Formula	Symmetry	Case	Functional	Remark	Result	observed
BaTaNO2	Imma, No. 74	-	SevenNet-0 (machine-learned potential)	-	cell volume per atom 14.2 Å³/atom	-
Ti5Fe4Rh	P4/mmm, No. 123	-	SevenNet-0 (machine-learned potential)	-	enthalpy of formation -0.54 eV per atom	-
HfIr	P4/mmm, No. 123	cell parameters taken from NbIr	mBEEF	-	mean density of states in a window of roughly ±0.2 eV centred on EF 0.716 states/eV per atom; average band velocity magnitude at EF 6.862 10⁵ m/s	-
barium lithium orthosilicate	I-42m, No. 121	biaxial ε∥ = +1%, (100) plane	PET-OMat-S (machine-learned potential)	-	ΔE vs. the undeformed cell 0.811 meV atom⁻¹; half-trace of the in-plane stress tensor (compression negative) 1.008 GPa	-
LaPtSn2Si	I4mm, No. 107	-	PET-OMat-S (machine-learned potential)	-	enthalpy of formation -0.69 eV per atom	-
YPtAlGe	Cmcm, No. 63	biaxial ε∥ = -1.5%, (001) plane	PET-OMAD-S (machine-learned potential)	-	ΔE vs. the undeformed cell 3.058 meV atom⁻¹; half-trace of the in-plane stress tensor (compression negative) -1.770 GPa	-
manganese disulphide	P6_3mc, No. 186	AFM ↑↑↓↓	HSE06	-	maximum site-projected spin moment 3.385 μ_B	MnS2 (Pa-3): ordered moment 5 μB (for Mn, 4.2 K)
La2Rh4Si4ON	P4/mmm, No. 123	-	MACE-MPA-0 (machine-learned potential)	-	enthalpy of formation -1.36 eV per atom	-
SbTlF6	R-3, No. 148	-	HSEsol	doubtful	harmonic mean of the directional hole effective masses 6.929 m0	-
MnZrO3	R3c, No. 161	+1.5% (0001) biaxial strain, out-of-plane dimension fixed	PET-OMat-S (machine-learned potential)	-	ΔE vs. the undeformed cell 6.592 meV atom⁻¹; half-trace of the in-plane stress tensor (compression negative) 5.492 GPa	-
H-type La2Si2O7	P-1	-0.75% uniaxial strain along [010]	AM05	-	computed direct gap Eg,dir 4.767 eV	-
Cs2CuTlF6	Fm-3m	-	PBEsol	-	magnetic moment 0.03 μ_B/atom	-
Rh7Ag	Fm-3m, No. 225	biaxial ε∥ = +1.2%, (001) plane	HSE06	-	cell volume per atom 14.1 Å³/atom	-
MoMnGe	P-62m, No. 189	-	mBEEF	-	magnetic moment 1.09 μ_B/atom	-
Co2PtPdSi2	P-4m2, No. 115	-	PBEsol	-	bulk modulus B0 207 GPa	-
elemental sulfur	C2/c, No. 15	sheared by +4.5% between the [010] and [001] axes	HSE06+D3	-	computed Eg 2.91 eV	unstrained S (Fddd): band gap 2.6 eV (300 K)
monoclinic benzene (C6H6)	-	external pressure of 1 GPa	HSE06+BSE	-	binding energy Eb of the lowest-energy direct exciton 1.883 eV; index of refraction at 589 nm (excitons included) 1.900	-
C4H6N4O3Se2	P-1	at 1 GPa	rVV10	-	effective mass of electrons 2.25 m0	-
SnGe3Se3Te	Amm2, No. 38	biaxial ε∥ = -1%, (100) plane	vdW-DF-C09	-	computed direct gap Eg,dir 0.398 eV	-
RuGaF6	R-3, No. 148	-	r2SCAN	-	enthalpy of formation -2.35 eV per atom	-
Cs2AgRhCl6	Fm-3m, No. 225	-	rSCAN	-	cell volume per atom 26.2 Å³/atom	-
Ge2SiN4	Fd-3m	-2.25% biaxial strain in the (001) plane	PET-OMat-S (machine-learned potential)	-	ΔE vs. the undeformed cell 15.17 meV atom⁻¹; half-trace of the in-plane stress tensor (compression negative) -11.71 GPa	-
Nb2Co2GeSi	Pmc21	at 8 GPa	r2SCAN	-	cell volume per atom 13.1 Å³/atom	-
ZrHfMoN3	I4mm, No. 107	-	SCAN	doubtful: it includes the strain energy of another functional's geometry	enthalpy of formation -1.43 eV per atom	-